TaNb3Mo4 (space group Pmmm), +1.6% uniaxial strain along [010], other dimensions held / DFT-HSE06 (remark: without LO-TO splitting) / highest zone-center phonon frequency 252 cm⁻¹